* Y2NiPdAs2 [Pmc21]: PET-OMAD-S (machine-learned potential) V/N 18.7 A^3/atom
* Pb2SnS2Te [P-3m1]: DFT-LDA (remark: doubtful: the gap is so narrow that the bands may be crossed or inverted) calculated E_gap 0.14 eV
* Ti2Al3Co3 [R-3m], on the lattice of Ti2Al3Pt3: DFT (r2SCAN) average distance from each atom to its closest neighbor 2.561 Å, average distance from the Co site to its 12 nearest neighbors 2.705 Å
* Ta4Cr3C7 [R3], spins parallel: AM05 mean density of states in a window of roughly ±0.4 eV centred on EF 0.537 states/eV per atom, spin polarization P close to the Fermi level 23.52 %, largest local magnetic moment (spin contribution) 1.314 Bohr magnetons
* Mg₂Al₂MnS₆ [C2/m]: DFT (PBEsol) enthalpy of formation -1.10 eV/atom
* SnMoS₂Se₂ [Pm], external pressure of 4 GPa: SCAN+rVV10 (remark: doubtful: the average over energy may be far from the value at the Fermi level itself, and can even change the other way) mean density of states in a window of roughly ±0.2 eV centred on EF 0.326 states/eV per atom
* Tl₂O [R-3m], +0.75% uniaxial strain parallel to [11-20]: DFT-LDA strain energy 0.146 meV per atom, uniaxial stress σ (positive in tension) 0.296 GPa
* Sc₃S₄ [C2/m], -0.75% biaxial strain parallel to (010): DFT (PBEsol) V/N 19.1 A^3/atom